At the transition-state theory on optB88-vdW//r²SCAN+rVV10 level, the reaction [C6H5N]H* + HfCl4 → [C6H5N]HfCl3* + HCl at a full inhibitor layer of aniline (bound by aniline → C6H6N* + H*; 1.4 per nm²), less one molecule per cell, on dehydrated a-SiO2 (1.4 free OH nm⁻², strained and exposed Si) (1.45 nm² surface unit cell, gas-phase pressure of 10 Pa) (remark: not checked against measurements; an unconfirmed saddle; one patch of a glass that a learned potential made; the slab has a lower form; with estimated vibrations) shows a log10 of the net rate per site in s⁻¹ at 150 °C, ignoring competing reactions of -7.6, a log10 of the net rate per site in s⁻¹ at 250 °C, ignoring competing reactions of -4.7 and a log10 of the net rate per site in s⁻¹ at 350 °C, ignoring competing reactions of -4.0.

According to transition-state theory on optB88-vdW//r²SCAN+rVV10, the reaction HfCl4 → HfCl3* + Cl* at a full inhibitor layer of (dimethylamino)trimethylsilane (bound by SiMe3(NMe2) → SiC5H14N* + ½ H2; 2.0 per nm²), less one molecule per cell, on bare molybdenum(110) (1.54 nm² surface unit cell, gas-phase pressure of 10 Pa) (remark: not checked against measurements; the product can fall back, so it assumes a further step that takes 1 s; with estimated vibrations) has a log10 of the net rate per site in s⁻¹ at 150 °C, ignoring competing reactions of -0.7, a log10 of the net rate per site in s⁻¹ at 250 °C, ignoring competing reactions of -0.6 and a log10 of the net rate per site in s⁻¹ at 350 °C, ignoring competing reactions of -0.5.

At the transition-state theory on rev-vdW-DF2//r²SCAN+rVV10 level, the reaction MoF6 → MoF6* (between the inhibitors) at a full inhibitor layer of pyridine (bound by pyridine → C5H4N* + ½ H2; 4.7 per nm²), less one molecule per cell, on bare tungsten(110) (1.48 nm² surface unit cell, gas-phase pressure of 10 Pa) (remark: not checked against measurements; from a constrained structure, not a true saddle; other bonds change too; the adsorbed precursor is ionized, so this holds only at about one per cell; the inhibitors move aside, over an unknown barrier; the top may be a constrained point on the way into the layer; with estimated vibrations) shows a log10 of the net rate per site in s⁻¹ at 250 °C, ignoring competing reactions of 4.1, a log10 of the net rate per site in s⁻¹ at 400 °C, ignoring competing reactions of 3.4 and a log10 of the net rate per site in s⁻¹ at 550 °C, ignoring competing reactions of 1.9.

According to transition-state theory on r²SCAN+rVV10, the reaction Mo(CO)5* + H2 → Mo(CO)5(H2) (which leaves the surface) on amorphous Ta2O5 (4.7 OH/nm²) after the reaction Mo(CO)6 → Mo(CO)5* + CO (1.27 nm² surface unit cell, gas-phase pressure of 10 Pa) (remark: not checked against measurements; one patch of a glass that a learned potential made; the slab has a lower form) has a log10 of the net rate per site in s⁻¹ at 150 °C, ignoring competing reactions of -3.6, a log10 of the net rate per site in s⁻¹ at 250 °C, ignoring competing reactions of -1.9, a log10 of the net rate per site in s⁻¹ at 350 °C, ignoring competing reactions of -0.8 and a log10 of the net rate per site in s⁻¹ at 450 °C, ignoring competing reactions of 0.0.

At the transition-state theory on r²SCAN+rVV10 level, the reaction RuO4 → RuO3* + O* at a full inhibitor layer of ethanethiol (bound by EtSH → C2H5S* + ½ H2; 6.3 per nm²) on bare Ru(0001) (1.57 nm² cell, gas at 10 Pa) (remark: not checked against measurements; each molecule is taken to wait as the bound ion; from a constrained structure, not a true saddle; the adsorbed precursor is ionized, so this holds only at about one per cell; the inhibitors move aside, over an unknown barrier; the rate leaves out the wait in a deeper state, so may be far too fast; the top may be a constrained point on the way into the layer; with estimated vibrations) shows a log10 of the net rate per site in s⁻¹ at 150 °C, ignoring competing reactions of -0.2, a log10 of the net rate per site in s⁻¹ at 250 °C, ignoring competing reactions of 2.0 and a log10 of the net rate per site in s⁻¹ at 350 °C, ignoring competing reactions of 3.1.

At the transition-state theory on optB88-vdW//r²SCAN+rVV10 level, the reaction Mo(CO)6 → Mo(CO)5* + CO at a full inhibitor layer of (dimethylamino)dimethyl(octyl)silane (bound by SiMe2(nOct)(NMe2) + H* → SiC10H23* + C2H7N; 2.7 per nm²) on amorphous Al2O3 with 7.2×10¹⁴ OH/cm² (1.11 nm² surface unit cell, gas-phase pressure of 10 Pa) (remark: not checked against measurements; from a constrained structure, not a true saddle; one patch of a glass that a learned potential made; the final products' energy is unknown; the slab has a lower form; with estimated vibrations) shows a log10 of the net rate per site in s⁻¹ at 150 °C, ignoring competing reactions of -68.3, a log10 of the net rate per site in s⁻¹ at 250 °C, ignoring competing reactions of -55.3 and a log10 of the net rate per site in s⁻¹ at 350 °C, ignoring competing reactions of -46.4.

According to transition-state theory on optB88-vdW//r²SCAN+rVV10, the reaction O-H* + HfCl4 → O-HfCl3* + HCl on hydroxylated (0001) surface of hexagonal La2O3 with 10.0 OH groups per nm² (1.20 nm² surface unit cell, gas-phase pressure of 10 Pa) (remark: r2SCAN+rVV10 missed its lab check on sticking probabilities; a higher saddle may lie on the way; includes a rearrangement of the surface; other bonds change too; the saddle may be that of another motion; the slab has a lower form; the surface has many forms, and lower ones may exist; with estimated vibrations) has a log10 of the net rate per site in s⁻¹ at 150 °C, ignoring competing reactions of -2.0, a log10 of the net rate per site in s⁻¹ at 250 °C, ignoring competing reactions of 0.8, a log10 of the net rate per site in s⁻¹ at 350 °C, ignoring competing reactions of 2.7 and a log10 of the net rate per site in s⁻¹ at 450 °C, ignoring competing reactions of 3.8.

According to transition-state theory on ωB97M-V//r²SCAN+rVV10, the reaction N-H* + HfCl4 → N-HfCl3* + HCl at a full inhibitor layer of butanoic acid (bound by nPrCOOH + NH2* → C4H7O2* + NH3; 4.3 per nm²) on a-Si3N4 with 4.3 NH2/nm² and 4.3 NH/nm² (1.16 nm² surface unit cell, gas-phase pressure of 10 Pa) (remark: not checked against measurements; from a constrained structure, not a true saddle; its edge-sharing tetrahedra may be unusually reactive; one patch of a glass that a learned potential made; the slab has a lower form; the true top may be higher; with estimated vibrations) has a log10 of the net rate per site in s⁻¹ at 150 °C, ignoring competing reactions of -5.8, a log10 of the net rate per site in s⁻¹ at 250 °C, ignoring competing reactions of -3.3 and a log10 of the net rate per site in s⁻¹ at 350 °C, ignoring competing reactions of -3.0.

At the transition-state theory on HSE06-D3(BJ)//r²SCAN+rVV10 level, the reaction SiMe3(NEt2) → SiMe3* + NEt2* (SiMe3(NEt2) = (diethylamino)trimethylsilane) on amorphous HfO2 with 6.7×10¹⁴ OH/cm² (1.19 nm² surface unit cell, gas-phase pressure of 10 Pa) (remark: r2SCAN+rVV10 missed its lab check on sticking probabilities; a product has no bond to the surface, and might desorb; one patch of a glass that a learned potential made; the product can fall back, so it assumes a further step that takes 1 s; with estimated vibrations) shows a log10 of the net rate per site in s⁻¹ at 150 °C, ignoring competing reactions of -10.4, a log10 of the net rate per site in s⁻¹ at 250 °C, ignoring competing reactions of -10.9, a log10 of the net rate per site in s⁻¹ at 350 °C, ignoring competing reactions of -11.9 and a log10 of the net rate per site in s⁻¹ at 450 °C, ignoring competing reactions of -12.7.

According to transition-state theory on optB88-vdW//r²SCAN+rVV10, the reaction HfCp(OMe)3 → Hf(C5H5)(OMe)2* + OMe* (with one of the surface's OH pulled off it and onto the Hf, so that the unit has no bond to the surface; HfCp(OMe)3 = (cyclopentadienyl)trimethoxohafnium) on OH-covered Cu2O(100) (5.6 bridging OH per nm²), a model for native Cu oxide (1.43 nm² surface unit cell, gas-phase pressure of 10 Pa) (remark: r2SCAN+rVV10 missed its lab check on sticking probabilities; a product has no bond to the surface, and might desorb; the product can fall back, so it assumes a further step that takes 1 s; with estimated vibrations) has a log10 of the net rate per site in s⁻¹ at 150 °C, ignoring competing reactions of -2.6, a log10 of the net rate per site in s⁻¹ at 250 °C, ignoring competing reactions of -5.5, a log10 of the net rate per site in s⁻¹ at 350 °C, ignoring competing reactions of -7.4 and a log10 of the net rate per site in s⁻¹ at 450 °C, ignoring competing reactions of -8.8.

According to transition-state theory on r²SCAN+rVV10, the reaction O-H* + Ru(tmm)(CO)3 → O-Ru(CO)3(tmm·H)* (Ru(tmm)(CO)3 = tricarbonyl(trimethylenemethane)ruthenium) at a full inhibitor layer of butylphosphonic acid (bound by BuPO3H2 + OH* → PC4H10O3* + H2O; 1.4 per nm²) on a-WO3 surface (4.1 OH nm⁻²) representing the native oxide of tungsten (1.46 nm² surface unit cell, gas-phase pressure of 10 Pa) (remark: not checked against measurements; one patch of a glass that a learned potential made; the product can fall back, so it assumes a further step that takes 1 s; with estimated vibrations) has a log10 of the net rate per site in s⁻¹ at 150 °C, ignoring competing reactions of -3.4, a log10 of the net rate per site in s⁻¹ at 250 °C, ignoring competing reactions of -5.4 and a log10 of the net rate per site in s⁻¹ at 350 °C, ignoring competing reactions of -6.8.

According to transition-state theory on optB88-vdW//r²SCAN+rVV10, the reaction [C2HN3]H* + RuO4 → [C2HN3]ORuO2(OH)* at a full inhibitor layer of 1,2,4-triazole (bound by triazole → C2H2N3* + ½ H2; 5.6 per nm²) on bare (100) face of TiN (1.78 nm² surface unit cell, gas-phase pressure of 10 Pa) (remark: not checked against measurements; with estimated vibrations) has a log10 of the net rate per site in s⁻¹ at 150 °C, ignoring competing reactions of -12.9, a log10 of the net rate per site in s⁻¹ at 250 °C, ignoring competing reactions of -10.4 and a log10 of the net rate per site in s⁻¹ at 350 °C, ignoring competing reactions of -8.7.

At the transition-state theory on optB88-vdW//r²SCAN+rVV10 level, the reaction Hf(NMe2)4 → C8H23HfN4* + H* (by C-H scission; Hf(NMe2)4 = tetrakis(dimethylamido)hafnium) at a full inhibitor layer of diethyl sulfide (bound by Et2S → C4H9S* + ½ H2; 2.7 per nm²), less one molecule per cell, on bare copper(111) (1.48 nm² surface unit cell, gas-phase pressure of 10 Pa) (remark: not checked against measurements; assumes that the H is carried off; with estimated vibrations) shows a log10 of the net rate per site in s⁻¹ at 150 °C, ignoring competing reactions of -6.3, a log10 of the net rate per site in s⁻¹ at 250 °C, ignoring competing reactions of -6.1 and a log10 of the net rate per site in s⁻¹ at 350 °C, ignoring competing reactions of -6.0.

According to transition-state theory on rev-vdW-DF2//r²SCAN+rVV10, the reaction [C5H6O2]H* + MoCl5 → [C5H6O2]MoCl4* + HCl at a full inhibitor layer of acetylacetone (enol) (bound by Hacac → C5H7O2* + ½ H2; 2.4 per nm²) on bare platinum(111) (1.67 nm² surface unit cell, gas-phase pressure of 10 Pa) (remark: not checked against measurements; with estimated vibrations) has a log10 of the net rate per site in s⁻¹ at 250 °C, ignoring competing reactions of -2.9, a log10 of the net rate per site in s⁻¹ at 400 °C, ignoring competing reactions of -2.5 and a log10 of the net rate per site in s⁻¹ at 550 °C, ignoring competing reactions of -2.3.

According to transition-state theory on r²SCAN+rVV10, the reaction O-[C4H12NSi]* + MoO2Cl2 → O-MoOCl2(O[C4H12NSi])* at a full inhibitor layer of bis(dimethylamino)dimethylsilane (bound by SiMe2(NMe2)2 + H* → SiC4H12N* + C2H7N; 2.3 per nm²), less one molecule per cell, on hydroxylated monoclinic ZrO2(-111), with 4.5 bridging OH per nm² (1.33 nm² cell, gas at 10 Pa) (remark: not checked against measurements; other bonds change too; the product can fall back, so it assumes a further step that takes 1 s; with estimated vibrations) has a log10 of the net rate per site in s⁻¹ at 250 °C, ignoring competing reactions of -19.7, a log10 of the net rate per site in s⁻¹ at 400 °C, ignoring competing reactions of -15.3 and a log10 of the net rate per site in s⁻¹ at 550 °C, ignoring competing reactions of -12.5.

At the transition-state theory on rev-vdW-DF2//r²SCAN+rVV10 level, the reaction Ru(chd)(CO)3 → Ru(CO)3* + chd* (with further changes of bonds; Ru(chd)(CO)3 = tricarbonyl(1,3-cyclohexadiene)ruthenium) on clean (001) surface of C54-type TiSi2 (1.57 nm² surface unit cell, gas-phase pressure of 10 Pa) (remark: this method missed its lab check on sticking probabilities; a lower path may exist; includes a rearrangement of the surface; other bonds change too; the adsorbed molecule has a nearly broken bond; the product can fall back, so it assumes a further step that takes 1 s; the slab has a lower form) shows a log10 of the net rate per site in s⁻¹ at 150 °C, ignoring competing reactions of -1.8, a log10 of the net rate per site in s⁻¹ at 250 °C, ignoring competing reactions of -0.9, a log10 of the net rate per site in s⁻¹ at 350 °C, ignoring competing reactions of -0.4 and a log10 of the net rate per site in s⁻¹ at 450 °C, ignoring competing reactions of 0.1.

According to transition-state theory on optB88-vdW//r²SCAN+rVV10, the reaction Si-H* + MoOF4 → Si-F* + MoHOF3 on H-terminated Si(100)-(2×1), one H per surface dimer atom (1.18 nm² surface unit cell, gas-phase pressure of 10 Pa) (remark: r2SCAN+rVV10 missed its lab check on sticking probabilities; an electron probably moves on adsorption) has a log10 of the net rate per site in s⁻¹ at 150 °C, ignoring competing reactions of -3.7, a log10 of the net rate per site in s⁻¹ at 250 °C, ignoring competing reactions of -2.9, a log10 of the net rate per site in s⁻¹ at 350 °C, ignoring competing reactions of -2.4 and a log10 of the net rate per site in s⁻¹ at 450 °C, ignoring competing reactions of -1.9.

At the transition-state theory on optB88-vdW//r²SCAN+rVV10 level, the reaction C6H6N* + H* → aniline at a full inhibitor layer of aniline (bound by aniline + OH* → C6H6N* + H2O; 2.7 per nm²) on amorphous MoO3 slab with a surface OH density of 4.1 per nm², modeling the native oxide on molybdenum (slab cell with a surface area of 1.46 nm²) (remark: r2SCAN+rVV10 missed its lab check on layers' densities and losses; a structure isn't fully relaxed; from a constrained structure, not a true saddle; one patch of a glass that a learned potential made; the loss may only thin the layer; with estimated vibrations) shows a log10 of the net rate per site in s⁻¹ at 150 °C, ignoring competing reactions of 5.7, a log10 of the net rate per site in s⁻¹ at 250 °C, ignoring competing reactions of 7.2, a log10 of the net rate per site in s⁻¹ at 350 °C, ignoring competing reactions of 8.2 and a log10 of the net rate per site in s⁻¹ at 450 °C, ignoring competing reactions of 8.9.